r2SCAN+U+rVV10 predicts that MnSn$_{2}$I$_{6}$ (C2/m) has a bulk elastic modulus of 20 GPa.
r²SCAN predicts that Y$_{2}$O$_{2}$(SeO$_{3}$) (P2$_{1}$/c) has a bulk elastic modulus of 69 GPa.
r²SCAN predicts that GdCo$_{4}$Sn$_{6}$ (I$\bar{4}$2m) has a bulk elastic modulus of 111 GPa.
r²SCAN gives Nb5W2 (R-3m) a bulk elastic modulus of 210 GPa.